Calculated properties

Compound  System  Theory  Remark  Shortest edge of the pseudocubic cell [Å]  Middle edge of the pseudocubic cell [Å]  Longest edge of the pseudocubic cell [Å]
tetragonal (P42/nmc) ZrO2 with Si on 18.8% of the cation sites  stress-free, one quasi-random Zr26Si6O64 cell  LDA  not checked against measurements; the tetragonal cell is distorted, and is tetragonal only on average  4.958  4.977  5.149
P42/nmc Zr:HfO2 (50% Zr on the cation sublattice, dopants filling adjacent (100) cation planes in sequence, indexed in the polar-phase cell)  stress-free, Hf16Zr16O64 cell  r2SCAN+rVV10  -  5.064  5.064  5.188